| Crystal | Symmetry | Method | Result |
|---|---|---|---|
| NbAsS₅ | P-1 | r2SCAN+rVV10 | formation energy -0.58 eV per atom |
| ZnPd₂SiO₅ | P222₁ | r2SCAN | density 5.74 g/cm³; energy above competing phases 49 meV/atom |
| LiWSbO₆ | Pbcn | r2SCAN | formation energy -2.06 eV per atom |
| ordered Ba₁.₅Sr₀.₅YSbO₆ | R3 | HSE06 | theoretical band gap 5.81 eV |